low-density a-InGaZnO4 model with ρ = 4.75 g·cm⁻³, O atom (bonded to 2 In and 1 Ga; 2.96 Å from the defect) at an O vacancy (charge +2; the missing O was bonded to 2 In and 1 Zn; nearest metals In at 2.5 Å, Zn at 2.6 Å, In at 2.7 Å, Ga at 3.3 Å and Ga at 3.6 Å) / r²SCAN (remark: such values missed their lab check; a learned potential made the glass; the structure isn't a minimum in HSE06; includes a lasting rearrangement of the glass) / ¹⁷O quadrupolar coupling constant C_Q 5.07 MHz / EFG asymmetry parameter η 0.36